Calculated properties

CsPbAs(010) surface (R3m), 19.6 Å film by DFT-LDA → computed direct gap E_g,dir 0.615 eV
wurtzite AlP (P63mc), (11-20) surface, 11.6 Å film by HSE06@PBE → IP 6.21 eV